DFT results

Lithium on the boron site (site 2 of 4) in beta-B$_{3}$Si (1 in 48) was studied in r2SCAN, where its unit-cell edge length a equals 8.336 angstrom, its b equals 12.70 angstrom, its cell parameter along the c axis equals 6.203 angstrom, its doped-site bond distance d$_{avg}$, averaged over the 6 nearest neighbours equals 2.298 angstrom and its change in average atomic volume equals 0.753 %.
Within PBEsol, a neutral nickel interstitial in AgNi$_{2}$Te$_{3}$ [P-3m1, trigonal] (36-atom cell) is found to have a DOS within ~0.4 eV of E$_{F}$ of 0.415 states/eV per atom.
Within optPBE-vdW, Cu3Ge [Pm-3m] (remark: doubtful: it includes the strain energy of another functional's geometry) is found to have a heat of formation of 0.07 eV atom⁻¹.
The (11-20) surface of ZnCd$_{2}$S$_{2}$Te [P3m1, trigonal] (4.1 Å film) was studied in LDA, where its electron affinity χ equals 3.52 eV.
Within SevenNet-0+D3(BJ) (machine-learned potential), F substituting for O in AuO [I41/a] (1 in 16) is found to have a substitution energy of -0.69 eV.
Within PBEsol, ordered Sc$_{0.5}$In$_{0.5}$N [Pmc2$_{1}$, orthorhombic] is found to have an effective mass of electrons of 0.35 m₀.
Pt4GeSi [P4/mmm] was studied in HSE12, where its DOS within ~0.4 eV of E$_{F}$ equals 0.205 states/eV per atom.
Within HSE06, a neutral gallium interstitial in Ga$_{2}$Ba$_{3}$ [P4/mbm, tetragonal] (30-atom cell) is found to have a DOS within ~0.4 eV of E$_{F}$ of 0.854 states/eV per atom.
Within PET-MAD-S 1.6 (machine-learned potential), CdAg$_{2}$SiS$_{4}$ [I-42m, tetragonal] is found to have a C$_{44}$ of 21.18 GPa, a Poisson's ratio from the Hill-averaged bulk and shear moduli of 0.372, a polycrystalline P-wave velocity of 4.270 km s⁻¹, an isotropic aggregate V$_{S}$ of 1.930 km s⁻¹ and a Debye temperature from elastic constants of 230.2 K.
Within AM05, the (11-20) surface of TiS [P63/mmc] (4.8 Å film) is found to have an E$_{vac}$ − E$_{F}$ of 3.66 eV.
Within HSE06, the (100) surface of Al$_{2}$Ni$_{2}$Y [I4/mmm, tetragonal] (6.0 Å film) (remark: doubtful: it includes the strain energy of another functional's geometry) is found to have a specific surface energy of 1.59 J m-2.
Cu$_{2}$NaN [P4/mmm, tetragonal] was studied in r2SCAN, where its cell volume per atom equals 16.8 Å3/atom.